Formula  Space group  System  Functional  Volume [Å³/atom]
AlB  R-3m  -  DFT (r2SCAN)  10.5
Zr6Ta3Ir2Rh  Cmmm  +0.75% biaxial strain in the (100) plane  DFT (PBEsol)  18.6
BS  Fmm2, orthorhombic  -  r2SCAN+D3(BJ)  13.7
CuIrTiZn  F4̄3m, cubic  -  PET-OMAD-S (machine-learned potential)  13.6